Computed values

| Compound | System | Functional | Remark | Binding energy (positive if bound) relative to interstitial H 4.9 Å into the GaN (Fermi level at mid-gap of GaN) [eV] | Binding energy (positive if bound) relative to interstitial H 4.9 Å into the GaN (Fermi level at the CBM of GaN) [eV] |
|---|---|---|---|---|---|
| •N≡Ga3 dangling bond with an added H, near the interface of Si3N4 on polar-face GaN | interface 2 (Si3N4 on N-polar GaN(000-1)), 1.0 Å into the GaN | hybrid DFT (HSE06) | one site in one model; the defect moves or rebonds away from this site; a lower structure may be missing; not checked against measurements | 1.40 | 1.40 |